CsPd2F5 [Imma] (at 300 K) was studied in r2SCAN meta-GGA, where its lattice thermal conductivity within one 100 nm grain (a) equals 0.71 W/(m K), its lattice thermal conductivity within one 100 nm grain (b) equals 1.6 W/(m K) and its lattice thermal conductivity within one 100 nm grain (c) equals 1.1 W/(m K).
Within r2SCAN+U, trigonal CoZnTeO₆ [P-31c] (temperature: 300 K) is found to have a lattice thermal conductivity within one 100 nm grain (a) of 5.0 W/(m K), a lattice thermal conductivity within one 100 nm grain (b) of 5.0 W/(m K) and a lattice thermal conductivity within one 100 nm grain (c) of 3.0 W/(m K).